Simulation summary

| compound | symmetry | system | functional | formation energy [eV] |
|---|---|---|---|---|
| LiNO3 | R-3c, No. 167 | point defect V(N)⁰, 40-atom supercell, referenced to the pure elements | SevenNet-0+D3(BJ) (machine-learned potential) | 3.1 |
| Ta5Ge3 | Fmmm, No. 69 | point defect V(Ta)⁰ (11-fold site), 32-atom host supercell, Ta-rich regime | MACE-MPA-0 (machine-learned potential) | 2.1 |